## LiNbBr6 in R-3
GGA-PBE results
formation energy: -1.2 eV/atom